Computed values

- L12 PdCu3 (Pm-3m), Ta substituting for Pd, 1 in 8: PBEsol DOS within ~0.4 eV of EF 0.427 states/eV per atom
- Au3PdLa2Ge4 (P4mm, tetragonal), In incorporated on the Au sublattice (In_Au) (5-fold site), 1 in 12: PBEsol DOS within ~0.4 eV of EF 0.372 states/eV per atom
- Al2Co2RhIrTi2 (P-4m2, tetragonal), neutral vacancy on the Rh sublattice (V_Rh), 32-atom cell: PBEsol DOS within ~0.4 eV of EF 0.529 states/eV per atom, spin polarization near EF 30.60 %, net spin magnetisation per cell 4.704 μB, maximum local spin moment 0.829 μB
- Ni3Mg2Si Laves phase, neutral vacancy on the Mg sublattice (V_Mg), 24-atom cell: LDA (remark: doubtful: the cell isn't fully relaxed) DOS within ~0.4 eV of EF 0.504 states/eV per atom
- Zr6C3N2 (C2/m, monoclinic), neutral vacancy on the C sublattice (V_C) (site 1 of 2), 33-atom cell: r2SCAN+SOC DOS within ~0.4 eV of EF 0.359 states/eV per atom
- MgCu2-type Al2Tm: HSE06 (remark: doubtful: the run may have ended in a false, metastable or unconverged electronic or spin state) DOS within ~0.4 eV of EF 1.286 states/eV per atom, spin polarization near EF -65.55 %
- Nb2VMo (Fm-3m), neutral Mo-on-V antisite, 32-atom cell: OFR2 DOS within ~0.4 eV of EF 1.191 states/eV per atom
- SrCuO2 (Cmcm), Sc substituting for Sr, 1 in 8: HSE06 (remark: doubtful: it relaxed to a cell whose proportions differ from the given one's by over 8%) DOS within ~0.4 eV of EF 0.103 states/eV per atom
- NiCoCaGe2 (I-4m2, tetragonal), Fe incorporated on the Co sublattice (Fe_Co), 1 in 5: HSE06 DOS within ~0.4 eV of EF 0.309 states/eV per atom, spin polarization near EF 15.70 %, net spin magnetisation per cell 10.31 μB, maximum local spin moment 3.222 μB
- AgCuZn2 (I-4m2): LDA DOS within ~0.4 eV of EF 0.212 states/eV per atom
- Cu4Ni4Sr3 (I-42m, tetragonal), Co incorporated on the Cu sublattice (Co_Cu), 1 in 12: HISS DOS within ~0.4 eV of EF 0.199 states/eV per atom, spin polarization near EF -6.34 %, net spin magnetisation per cell 2.043 μB, maximum local spin moment 1.881 μB
- Cr3Si-type AlMo3, In incorporated on the Al sublattice (In_Al), 1 in 8: r2SCAN+D3(BJ) DOS within ~0.4 eV of EF 0.426 states/eV per atom